DFT results

Sr2Ga2S5 (space group Pbca), (001) surface, ending in half a plane of Sr over half a plane of Sr and S, from the bulk band edges by HSE06 hybrid DFT => IP 5.4 eV
trigonal Bi₄As₂Se₃ (0001) surface (space group P3̄m1, no. 164), Se-terminated, with Bi beneath by r2SCAN+rVV10 => calculated E_g,surf 0.49 eV
InGaAs2 (space group P-4m2), Ru migration by the interstitial mechanism, ordered zinc-blende, charge +2 by HSE06 hybrid DFT (remark: At the highest saddle the closed shell isn't the lowest electronic state; If the spin changes on the way, to 2 unpaired electrons, the barrier in r2SCAN could be as low as 0.74 eV; If the spin changes on the way, to 2 unpaired electrons, the barrier in HSE06 could be as low as 0.81 eV) => ΔE_m for migration in the (0 0 1) plane 1.00 eV
monoclinic hafnium dioxide, indium at the hafnium position paired with strontium at the hafnium position by PBE0 (remark: the host may rearrange around In_Hf–Sr_Hf(0); the host may rearrange around In_Hf–Sr_Hf(-1)) => acceptor ionization energy (0/1-) 1.12 eV